Computed values

| Compound | System | Functional | Remark | Result |
|---|---|---|---|---|
| substrate-free ZrO₂ film 5 cation layers thick, cut parallel to the (111) plane of the monoclinic P21/c crystal | NH₃ uptake: 1 per 49 Å² per face | r2SCAN+rVV10 | not checked against measurements | surface relaxation of the metal-layer spacing d_1,2 compared with the bulk crystal (first layer outermost, mean of both surfaces) 0.0 %; surface relaxation of the metal-layer spacing d_2,3 compared with the bulk crystal (first layer outermost, mean of both surfaces) 0.3 % |
| unsupported (001) nanosheet comprising 6 cationic layers of orthorhombic Pca21-HfO₂ | polarization axis c, +1.5% applied biaxial strain, adsorbate-free, faces identified by their as-cleaved polarity | r2SCAN+rVV10 | this method missed its lab check; the film left that phase as it relaxed, and what it became depends on the search | interlayer relaxation between cation layers 1 and 2 relative to the bulk (numbered from the positive polar surface) 4.2 %; interlayer relaxation between cation layers 2 and 3 relative to the bulk (numbered from the positive polar surface) 3.7 %; interlayer relaxation between cation layers 3 and 4 relative to the bulk (numbered from the positive polar surface) 3.4 %; interlayer relaxation between cation layers 4 and 5 relative to the bulk (numbered from the positive polar surface) 3.7 %; interlayer relaxation between cation layers 5 and 6 relative to the bulk (numbered from the positive polar surface) 4.2 % |
| a free-standing (111) film of 5 cation layers cut from polar orthorhombic (Pca21) Hf0.5Zr0.5O2 | polar axis c, Hf and Zr in alternate planes, with 1 H2O taken up on each face and 1 × (H⁺ taken off on the positive face and H⁺ added on the negative face) per 45 Å² cell | r2SCAN+rVV10 | not checked against measurements | interlayer relaxation between cation layers 1 and 2 relative to the bulk (numbered from the positive polar surface) 0.4 %; interlayer relaxation between cation layers 2 and 3 relative to the bulk (numbered from the positive polar surface) -0.3 %; interlayer relaxation between cation layers 3 and 4 relative to the bulk (numbered from the positive polar surface) -0.1 %; interlayer relaxation between cation layers 4 and 5 relative to the bulk (numbered from the positive polar surface) -0.2 % |